Compound; Symmetry; System; Method; Remark; Result
GaAl; R-3m, #166; -; PBE+D4; doubtful: the k-mesh, or the interpolation on it, may be too coarse; cell volume per atom 16.5 A^3/atom
matlockite-type BaFI; -; uniaxial [100] strain of +1.6%; PBE+D3; doubtful; hole effective mass (harmonic mean over directions) 0.909 m₀